Computed values

According to r²SCAN, CInLi [P6$_{3}$/mmc] has an electron band mass of 0.05 m_0.

At the LDA level, C$_{5}$H$_{4}$I$_{2}$OS$_{2}$ [C2/c] shows an electron band mass of 0.99 m_0.

At the GGA-PBEsol level, Se$_{7}$TaY$_{3}$ [Cmcm] (remark: doubtful) shows an electron band mass of 0.46 m_0.

At the mBJ level, Al$_{5}$As$_{3}$Se$_{3}$ [Pmm2] (under 1 GPa) (remark: doubtful) shows an electron band mass of 0.38 m_0.

At the HSE level, ordered Mg$_{0.5}$Hg$_{0.5}$S$_{0.75}$Se$_{0.25}$ [R3m] shows an electron band mass of 0.15 m_0.

At the r²SCAN+D3(BJ)-ATM level, C$_{2}$H$_{6}$N$_{4}$Se$_{2}$ [P2$_{1}$/c] (under 4.5 GPa) shows an electron band mass of 1.84 m_0.

At the r²SCAN level, ordered Mg$_{0.5}$Zn$_{0.5}$S [Pmc2$_{1}$] shows an electron band mass of 0.24 m_0.

According to r²SCAN, Mg$_{6}$SeTe$_{5}$ [C2/m] (ε_[010] = -1.2%, uniaxial) (remark: doubtful) has an electron band mass of 0.24 m_0.

According to GLLB-SC, HP1-SiS2 [P21/c] (-3.6% uniaxial strain along [001], other dimensions held) has an electron band mass of 0.66 m_0.

At the MS2 level, ordered Sr$_{0.8}$Ca$_{0.2}$S [I4/mmm] (remark: doubtful) shows an electron band mass of 0.42 m_0.

At the GLLB-SC level, C$_{12}$H$_{14}$Cl$_{4}$N$_{4}$O$_{2}$Pt [P$\bar{1}$] (under 6 GPa) shows an electron band mass of 2.43 m_0.

At the GLLB-SC level, ordered Ge$_{1.5}$Si$_{1.5}$N$_{4}$ [R3] (ε_[0001] = -1.5%, uniaxial) shows an electron band mass of 0.36 m_0.

According to N12, CaSbTe3 [R-3] has an electron band mass of 0.52 m_0.

According to r²SCAN+D3(BJ), C$_{30}$H$_{20}$OTe [P$\bar{1}$] (remark: doubtful) has an electron band mass of 6.53 m_0.

At the rMS-RPBEl level, BiCaLi [P6$_{3}$/mmc] (remark: doubtful: the gap is so narrow that the bands may be inverted) shows an electron band mass of 0.37 m_0.

At the TASK level, PbSe$_{3}$Ti [Amm2] shows an electron band mass of 0.83 m_0.

At the HLE16 level, Al$_{2}$As$_{4}$B$_{4}$PSb [Cm] shows an electron band mass of 0.40 m_0.

At the GGA-PBEsol level, Al5B2P2As5 [R3m] (+1% biaxial strain in the (0001) plane) (remark: doubtful: the gap is so narrow that the bands may be inverted) shows an electron band mass of 0.26 m_0.

According to rev-vdW-DF2, S$_{2}$Se$_{4}$W$_{3}$ [P3m1] has an electron band mass of 0.43 m_0.

At the r²SCAN+D3(BJ) level, C$_{4}$H$_{15}$B$_{11}$Br$_{6}$Si [P$\bar{1}$] (remark: doubtful: the cell isn't fully relaxed) shows an electron band mass of 1.03 m_0.

At the GGA-PBEsol level, Li$_{3}$O$_{4}$V [I$\bar{4}$2m] (remark: doubtful) shows an electron band mass of 4.41 m_0.

At the HSE level, GaO$_{6}$Y$_{3}$ [Cmc2$_{1}$] (+1% (001) biaxial strain) shows an electron band mass of 0.45 m_0.

At the rVV10 level, thiourea (CH$_{4}$N$_{2}$S) [Pnma] (under 2 GPa) shows an electron band mass of 1.42 m_0.

According to r²SCAN+D3(BJ), C$_{3}$H$_{7}$NO$_{2}$Se [P2$_{1}$2$_{1}$2$_{1}$] (with the lattice vectors of C$_{3}$H$_{7}$NO$_{2}$S) has an electron band mass of 2.54 m_0.